Simulation summary

| Formula | Symmetry | Case | Theory | Remark | Formation energy [eV] |
|---|---|---|---|---|---|
| CdIn<sub>2</sub>GeN<sub>4</sub> | No. 121 | neutral Ge vacancy, supercell size: 32 atoms, reference: pure elements | DFT-r2SCAN | - | 8.75 |
| BaMgAl2Si | Imm2 | neutral Ba vacancy, 25-atom cell, from the pure elements | DFT-r2SCAN | - | 2.86 |
| ZrIrGa<sub>2</sub> | No. 63 | neutral interstitial B, supercell size: 32 atoms, reference: pure elements | SG4 | doubtful: it includes the strain energy of another functional's geometry | 1.31 |
| Co3Ga3Ge | R-3m | neutral Ga-on-Co antisite, 28-atom cell, from the pure elements | r2SCAN+rVV10 | - | 2.25 |